Simulation summary

formula; method; static permittivity
SiGeO4 zeolite TON with 0 bridging CF2 groups; PBE perturbation theory for the electronic part and Born charges, with r²SCAN-D4 force constants; 3.99